Computed values

Q: What does PBE give for KRb3Ni2O4 (Amm2) ((001) biaxial strain, ε = +2.4%)?
A: The unit-cell edge length a is 6.077 Å, the b-axis lattice constant is 6.083 Å, the c is 12.92 Å, the theoretical density is 3.316 g/cm3, the mean nearest-neighbor separation is 2.148 Å and the shortest O nearest-neighbour distance is 1.697 Å.

Task: estimate the LDA result for Mg4HfSiO8 (F-43m) (remark: doubtful: it includes the strain energy of another functional's geometry).
Answer: ΔEf -3.23 eV/atom

Task: estimate the GW (G0W0@PBE) result for Sc2InN3 (I4/mmm) (-1.5% uniaxial strain along [001]).
Answer: computed band gap 1.47 eV

Task: estimate the vdW-DF2 result for BaSrHfPbO6 (Pmm2) (remark: doubtful).
Answer: orientationally averaged effective hole mass (harmonic average) 1.500 m_e